First-principles data

* CoIr4Zn (P4/mmm): PET-OMat-S (machine-learned potential) softest optical mode frequency at q = 0 (negative if unstable) 58.61 cm-1